ZrPd14In (space group P4/mmm) / DFT-r2SCAN / interband part of Im ε(ω) at a photon energy of 3 eV 13 / interband part of Im ε(ω) at a photon energy of 5 eV 5.9
MgRhP (space group P$\bar{6}$2m, #189) / DFT-r2SCAN / interband part of Im ε(ω) at a photon energy of 0.5 eV 13 / interband part of Im ε(ω) at a photon energy of 0.75 eV 7.8 / interband part of Im ε(ω) at a photon energy of 1 eV 11 / interband part of Im ε(ω) at a photon energy of 1.25 eV 16 / interband part of Im ε(ω) at a photon energy of 1.5 eV 18 / interband part of Im ε(ω) at a photon energy of 2 eV 14
LaTa$_2$Ni$_9$ (space group R$\bar{3}$m, #166) / DFT-r2SCAN / interband part of Im ε(ω) at a photon energy of 3 eV 14 / interband part of Im ε(ω) at a photon energy of 5 eV 8.3
Ca3Mg9Rh2 (space group Immm) / DFT-r2SCAN / interband part of Im ε(ω) at a photon energy of 0.5 eV 115 / interband part of Im ε(ω) at a photon energy of 0.75 eV 57 / interband part of Im ε(ω) at a photon energy of 1 eV 33 / interband part of Im ε(ω) at a photon energy of 1.25 eV 19 / interband part of Im ε(ω) at a photon energy of 1.5 eV 14 / interband part of Im ε(ω) at a photon energy of 2 eV 9.4